Computed values

Compound; Space group; Theory; Y–neighbour distance averaged over the 6 closest atoms [Å]; La–neighbour distance averaged over the 6 closest atoms [Å]
monoclinic LaY₄Si₂O₁₂; C2/m; DFT (r2SCAN); 2.299; 2.406